DFT results

HSE06 ΔSCF on r2SCAN+rVV10 geometries gives a Br atom (bonded to Ge of the surface) of reacted Br2 (split into Br (on Ge) and Br (on Si)) on Si0.5Ge0.5(100)-(2×1), with one H on each dimer atom (coverage 0.82 per nm²) (remark: its lab check passed, but had no case like this; one random arrangement of the alloy; other products may be lower) a binding energy E_b of the bromine 3d5/2 level with respect to the vacuum level of the surface without adsorbates (calibrated to one measured line) of 73.52 eV.
ωB97X-D3(BJ) predicts that the precursor complex in the gas-phase ligand metathesis of SiHCl3 with Al(C2H5)3 giving SiHCl2CH2CH3 and Al(C2H5)2Cl (singlet) has a r(Al–Cl) for the bond made in the reaction of 2.70 Å and an Al-Cl Mayer bond order (bond formed by the reaction) of 0.21.